We ran optB88-vdW//rev-vdW-DF2 on the reaction CH3C(O)O* → CH2C(O)O* + H* on Ru(10-15) (remark: the same calculation in rev-vdW-DF2 missed its lab check) and found that its forward activation barrier from the adsorbed reactant is 1.09 eV.

When decomposition of surface-bound SiH$_{3}$OC(CH$_{3}$)(CHC(CH$_{3}$)(O)) to adsorbed acetylacetonate and adsorbed SiH$_{3}$ on molybdenum (111) (acac: acetylacetonate) is calculated with rev-vdW-DF2 (remark: this method missed its lab check; a lower, chelated state may have been missed; it probably has a faster way to split; only an estimate, as no saddle converged), the forward activation barrier from the adsorbed reactant is 0.03 eV.

We ran r2SCAN+rVV10//rev-vdW-DF2 on CH$_{2}$C(O)O* → CHC(O)O* + H* on Ir(211) (remark: the same calculation in rev-vdW-DF2 missed its lab check) and found that its forward activation barrier from the adsorbed reactant is 0.74 eV.

We ran r2SCAN+rVV10//rev-vdW-DF2 on the reaction SiCl2CH3* → SiClCH3* + Cl* on Si-terminated hexagonal MoSi2(10-11) (remark: the same calculation in rev-vdW-DF2 missed its lab check) and found that its forward activation barrier from the adsorbed reactant is 0.27 eV.